Computed values

SrPoO3 [R3c] was studied in r²SCAN, where its electron effective mass equals 0.78 m_e.

Hg3BrF5 [Cm] was studied in r2SCAN+D4, where its formation energy equals -1.41 eV/atom.

CdB21N21 [P3] was studied in the Bethe-Salpeter equation (on r2SCAN's bands), where its total oscillator strength of the first bright exciton equals 2.09 per nm³, its height of the lowest singlet exciton above the lowest triplet equals 1697.5 meV, its best-polarised oscillator strength of the first bright exciton equals 3.1 per nm³, its binding energy of the lowest singlet exciton by the Bethe-Salpeter equation equals 1.169 eV, its height of the first bright exciton above the lowest singlet equals 0.000 meV and its separation of the lowest singlet from the first that isn't dark equals 0.000 meV.

Within HSE, Ta2O3Cl4 [C2/m] is found to have a calculated least direct gap of 4.15 eV.

Within GGA-PBEsol, SrRhPb3 [P4/nmm] is found to have a calculated band gap of 0.00 eV.

CdSb7As [P3m1] was studied in r2SCAN+rVV10, where its mean absorption of a small sphere in water from 700 to 1350 nm equals 2.3 μm² per μm³ and its mean absorption of a small sphere in water from 400 to 700 nm equals 7.3 μm² per μm³.

CaHfS3 [Cmcm] was studied in r2SCAN+rVV10, where its hole mass in the heaviest direction equals 0.86 mₑ, its holes' distance to the next band at their edge equals 0.22 eV, its electrons' least distance to the next band, among the states near their edge equals 0.40 eV, its holes' least distance to the next band, among the states near their edge equals 0.17 eV, its distance from the electrons' edge to the other spin's equals 0.00 eV and its distance from the holes' edge to the other spin's equals 0.00 eV.

Within r2SCAN+rVV10, Sr2As [I4/mmm] is found to have a width of the hyperbolic range of photon energy of 0.27 eV, a chroma C* of 11, a lightness L* of 59, a redness a* of 0.00, a yellowness b* of -11 and a least plasma energy over polarisations of 0.49 eV.

ordered SnSe0.5S0.5 [Pmc21] was studied in HSE, where its calculated band gap equals 1.03 eV.

Within r2SCAN+rVV10, SrSbO2Cl [Cmcm] is found to have a formation energy of -2.39 eV/atom.

Within r2SCAN+D4, ordered TeIBr [I-4] is found to have a formation energy of -0.16 eV/atom.

Within an optimally tuned hybrid (PBE-based, with a spin-orbit correction), NbSe2Cl2 [C2/m] is found to have a calculated excess of the least direct gap over the band gap, by the optimally tuned hybrid of 0.09 eV.